Calculated properties

Compound  Case  Functional  Remark  ρ_film (5 nm, 295 K) [μΩ cm]  ρ_film (10 nm, 295 K) [μΩ cm]  ρ_film (20 nm, 295 K) [μΩ cm]
D022 HfAl3  (100)-oriented D0_22 single crystal, current in the (100) plane at 90° to [010], completely diffuse boundary scattering at the surfaces  r²SCAN + a Boltzmann size-effect model  not checked against measurements; its bulk resistivity comes from a calculation that missed its lab check  24.1  17.5  13.8